Crystal; Symmetry; Case; Method; Remark; Result
CuAlI4; I-4; Si substituting for Al, 1 in 5; AM05; doubtful: it includes the strain energy of another functional's geometry; substitution energy 2.34 eV
Fe2Al; I4/mmm; -; rMS-RPBEl; doubtful: it includes the strain energy of another functional's geometry; formation energy -0.23 eV/atom
trigonal BaYPt2P2; P-3m1, No. 164; -; AM05; -; density of states within about 0.4 eV of the Fermi level 0.358 states/eV per atom
MoPd4; R-3m; (10-11) surface, 9.5 Å film; DFT (r2SCAN); -; "mean distance to the nearest neighbour 2.669 Å; distance between the film's outermost nuclei 8.924 Å; shortest distance between two atoms 2.584 Å"
CdCN2; R-3m; (11-20) surface, 15.9 Å film; DFT-LDA; -; computed smallest direct gap 2.157 eV
monoclinic hafnium disilicide (HfSi2); C2/c, No. 15; substitutional Gd impurity at the Hf site (Gd(Hf)), 1 of 10 replaced; HISS; -; "density of states within about 0.4 eV of the Fermi level 0.171 states/eV per atom; spin polarisation near the Fermi level -0.30 %; net spin moment of the cell 7.048 μB; largest spin moment on one atom 7.078 μB"
monoclinic B6P5As; Cm, No. 8; neutral vacancy on the P sublattice (V(P)) (site 4 of 5), periodic cell with 24 atoms; DFT (PBEsol); doubtful: the cell, or its vacuum, may be too small for this result; "computed widest gap near the Fermi level 0.528 eV; computed gap between filled and empty levels 0.528 eV"
hexagonal Sc2Ni3Zn; P6_3/mmc, No. 194; substitutional Ti impurity at the Sc site (Ti(Sc)), 1 of 12 replaced; DFT-LDA; -; density of states within about 0.4 eV of the Fermi level 0.734 states/eV per atom
(0 1 0) orthorhombic TiTa2Mo surface; Immm, No. 71; thickness t = 4.6 Å; HISS+SOC; -; density of states within about 0.2 eV of the Fermi level 0.947 states/eV per atom
orthorhombic germanous oxide (GeO); Imm2, No. 44; sheet, number of layers: 1; r2SCAN+rVV10; -; hole mass (harmonic mean over directions) 2.989 m_e
CdSnGeO4; Pmc21; Si substituting for Ge, 1 in 4; PET-OMAD-S (machine-learned potential); -; substitution energy -0.80 eV
rhombohedral Al7P6As; R3m, No. 160; neutral vacancy on the Al sublattice (V(Al)) (site 7 of 7), periodic cell with 56 atoms; DFT (PBEsol); doubtful: the moment doesn't fit the electron count, so bands are partly filled on this k-mesh; "net spin moment of the cell 1.222 μB; largest spin moment on one atom 0.294 μB"